{"compound": "Ti2TcO6", "space_group": "Pm", "method": "r²SCAN", "D_calc [g/cm3]": 5.02, "atomisation energy per atom [eV atom⁻¹]": 6.39}
{"compound": "Be₆FeCr₂Nb₄", "space_group": "R-3m, no. 166", "method": "r²SCAN", "D_calc [g/cm3]": 6.13, "energy relative to competing phases [meV/atom]": 146, "atomisation energy per atom [eV atom⁻¹]": 4.68, "density of states at the Fermi level [per eV per atom]": 0.66}
{"compound": "WPtCl₆", "space_group": "P-1, no. 2", "method": "r2SCAN+rVV10", "D_calc [g/cm3]": 5.25, "energy relative to competing phases [meV/atom]": 91, "atomisation energy per atom [eV atom⁻¹]": 3.69, "density of states at the Fermi level [per eV per atom]": 0.19}
{"compound": "Ga₂ZnSrS₅", "space_group": "P2₁2₁2₁, no. 19", "method": "r²SCAN", "D_calc [g/cm3]": 3.57, "energy relative to competing phases [meV/atom]": 62, "atomisation energy per atom [eV atom⁻¹]": 3.86}
{"compound": "AlNi₂Ba", "space_group": "Cmme, no. 67", "system": "treated as non-magnetic", "method": "r²SCAN", "D_calc [g/cm3]": 4.68, "atomisation energy per atom [eV atom⁻¹]": 4.07, "density of states at the Fermi level [per eV per atom]": 0.625}
{"compound": "CoF₃", "space_group": "Cmmm, no. 65", "method": "r2SCAN+U", "D_calc [g/cm3]": 3.51, "energy relative to competing phases [meV/atom]": 29, "experiment": "CoF3 (hexagonal, R-3c): density 3.88 g/cm³"}
{"compound": "Cu₄NiP₂", "space_group": "Cmcm, no. 63", "method": "r2SCAN+rVV10", "D_calc [g/cm3]": 7.03, "energy relative to competing phases [meV/atom]": 20, "atomisation energy per atom [eV atom⁻¹]": 4.25, "density of states at the Fermi level [per eV per atom]": 0.42}
{"compound": "RuY₃Sb₄", "space_group": "P4/nmm, no. 129", "method": "r2SCAN+rVV10", "D_calc [g/cm3]": 6.47, "energy relative to competing phases [meV/atom]": 184, "atomisation energy per atom [eV atom⁻¹]": 4.79, "density of states at the Fermi level [per eV per atom]": 0.26}
{"compound": "Ca3RuO5", "space_group": "P-1", "method": "r²SCAN", "D_calc [g/cm3]": 4.24, "energy relative to competing phases [meV/atom]": 54, "atomisation energy per atom [eV atom⁻¹]": 5.50}
{"compound": "Co₃CrZr₄As₄", "space_group": "Pm, no. 6", "method": "GGA-PBEsol", "D_calc [g/cm3]": 8.25, "energy relative to competing phases [meV/atom]": 43, "density of states at the Fermi level [per eV per atom]": 0.50}
{"compound": "La3ScGe3", "space_group": "P21/c", "method": "r²SCAN", "D_calc [g/cm3]": 5.83, "energy relative to competing phases [meV/atom]": 38, "atomisation energy per atom [eV atom⁻¹]": 4.85, "density of states at the Fermi level [per eV per atom]": 0.07}
{"compound": "VNbAl₂Te₆", "space_group": "P1, no. 1", "method": "r2SCAN+rVV10", "D_calc [g/cm3]": 5.47, "energy relative to competing phases [meV/atom]": 58, "atomisation energy per atom [eV atom⁻¹]": 3.92, "density of states at the Fermi level [per eV per atom]": 0.21}
{"compound": "WVCrO₆", "space_group": "P-42₁m, no. 113", "method": "r2SCAN+U", "D_calc [g/cm3]": 6.71, "energy relative to competing phases [meV/atom]": 1}
{"compound": "WInN₃", "space_group": "Cmme, no. 67", "method": "r²SCAN", "D_calc [g/cm3]": 5.78, "energy relative to competing phases [meV/atom]": 143, "atomisation energy per atom [eV atom⁻¹]": 5.13}
{"compound": "Ti₂GaSiN₅", "space_group": "P-1, no. 2", "system": "treated as non-magnetic", "method": "r²SCAN", "D_calc [g/cm3]": 4.24, "atomisation energy per atom [eV atom⁻¹]": 5.81, "density of states at the Fermi level [per eV per atom]": 0.174}
{"compound": "ZnSn2SiO5", "space_group": "P21", "method": "r2SCAN+rVV10", "D_calc [g/cm3]": 5.07, "energy relative to competing phases [meV/atom]": 70, "atomisation energy per atom [eV atom⁻¹]": 5.06}
{"compound": "V₂TiO₅", "space_group": "Cc, no. 9", "method": "r2SCAN+U", "D_calc [g/cm3]": 4.54, "energy relative to competing phases [meV/atom]": -8, "experiment": "V2TiO5 (berdesinskiite, C2/c): density 4.536 g/cm³ (from X-ray cell)"}
{"compound": "Zn₆MoNb₂", "space_group": "Cmmm, no. 65", "method": "r²SCAN", "D_calc [g/cm3]": 8.31, "energy relative to competing phases [meV/atom]": 74, "atomisation energy per atom [eV atom⁻¹]": 3.14, "density of states at the Fermi level [per eV per atom]": 0.40}
{"compound": "TaInF₃", "space_group": "P2₁/c, no. 14", "method": "r²SCAN", "D_calc [g/cm3]": 6.45, "energy relative to competing phases [meV/atom]": 86, "atomisation energy per atom [eV atom⁻¹]": 5.02, "density of states at the Fermi level [per eV per atom]": 0.11}
{"compound": "CoAl2", "space_group": "P21/c", "method": "r²SCAN", "D_calc [g/cm3]": 4.95, "energy relative to competing phases [meV/atom]": 135, "atomisation energy per atom [eV atom⁻¹]": 4.27, "density of states at the Fermi level [per eV per atom]": 0.34}
{"compound": "Pt₂Te₃", "space_group": "P-3m1, no. 164", "method": "r2SCAN+rVV10", "D_calc [g/cm3]": 9.06, "atomisation energy per atom [eV atom⁻¹]": 4.18, "density of states at the Fermi level [per eV per atom]": 0.46}
{"compound": "CrTi₁₅C₁₃", "space_group": "R3m, no. 160", "method": "GGA-PBEsol", "D_calc [g/cm3]": 4.91, "energy relative to competing phases [meV/atom]": 52, "density of states at the Fermi level [per eV per atom]": 0.35}
{"compound": "YC₃N₅", "space_group": "P-1, no. 2", "method": "r2SCAN+rVV10", "D_calc [g/cm3]": 3.61, "energy relative to competing phases [meV/atom]": 54, "atomisation energy per atom [eV atom⁻¹]": 6.27}
{"compound": "full-Heusler BiAuSr₂", "method": "r2SCAN+rVV10", "D_calc [g/cm3]": 7.80, "energy relative to competing phases [meV/atom]": 39, "atomisation energy per atom [eV atom⁻¹]": 3.53}
{"compound": "Cu₂AgAsO₄", "space_group": "P-42₁c, no. 114", "method": "r2SCAN+rVV10", "D_calc [g/cm3]": 6.08, "energy relative to competing phases [meV/atom]": 97, "atomisation energy per atom [eV atom⁻¹]": 4.05}
{"compound": "HfWRu", "space_group": "P21/m", "method": "r²SCAN", "D_calc [g/cm3]": 15.53, "energy relative to competing phases [meV/atom]": 54, "atomisation energy per atom [eV atom⁻¹]": 7.40, "density of states at the Fermi level [per eV per atom]": 0.25}
{"compound": "VSn₂O₄", "space_group": "P4₂/mbc, no. 135", "method": "r²SCAN", "D_calc [g/cm3]": 5.62, "atomisation energy per atom [eV atom⁻¹]": 5.13}
{"compound": "Fe2Si", "space_group": "P-3m1", "method": "r²SCAN", "D_calc [g/cm3]": 7.33, "energy relative to competing phases [meV/atom]": 28, "atomisation energy per atom [eV atom⁻¹]": 4.87, "density of states at the Fermi level [per eV per atom]": 0.27, "experiment": "Fe2Si (phase not stated): density 7 g/cm³"}
{"compound": "NiMoN2", "space_group": "P63/mmc", "method": "r²SCAN", "D_calc [g/cm3]": 8.05, "atomisation energy per atom [eV atom⁻¹]": 5.29, "density of states at the Fermi level [per eV per atom]": 0.073}
{"compound": "GaMn₂Mg", "space_group": "I4/mmm, no. 139", "method": "r²SCAN", "D_calc [g/cm3]": 5.38, "energy relative to competing phases [meV/atom]": 86, "atomisation energy per atom [eV atom⁻¹]": 2.83, "density of states at the Fermi level [per eV per atom]": 0.43}
{"compound": "Tm₂S₃", "space_group": "Pnma, no. 62", "method": "r2SCANh", "D_calc [g/cm3]": 7.02, "energy relative to competing phases [meV/atom]": 32, "experiment": "density 6.83 g/cm³ (III, Sb2S3 type, single crystal, directly measured density)"}
{"compound": "FeLiGe", "space_group": "F-43m, no. 216", "method": "r²SCAN", "D_calc [g/cm3]": 4.59, "energy relative to competing phases [meV/atom]": 326, "atomisation energy per atom [eV atom⁻¹]": 3.27, "density of states at the Fermi level [per eV per atom]": 0.06}